crystal	case	theory	remark	result
amorphous InGaZnO4 (cooled at 3 K/ps)	Zn atom (bonded to 4 O and 1 H; to 4 O without the defect; 1.84 Å from the defect) at an O vacancy holding one H (charge -1; as H on metal; the missing O was bonded to 2 Ga and 2 Zn; nearest metals Zn at 1.3 Å, Zn at 1.6 Å, Ga at 2.3 Å, In at 2.8 Å and Ga at 3.2 Å)	LAK on r2SCAN geometries	such values missed their lab check; a learned potential made the glass; it may ionize in a larger cell; metals trap two of the electrons, and in HSE06 such forms are almost never as stable as charge +1	⁶⁷Zn quadrupolar coupling constant C_Q -10.4 MHz
amorphous mixed oxide of indium, gallium and zinc in the atomic proportions 1:4:1	Zn atom (bonded to 4 O at 1.92 to 2.29 Å), defect-free, quenched sample 1	DFT-r2SCAN	such values missed their lab check; a learned potential made the glass	⁶⁷Zn quadrupolar coupling constant C_Q 33.3 MHz; asymmetry ηQ of the quadrupole coupling tensor 0.68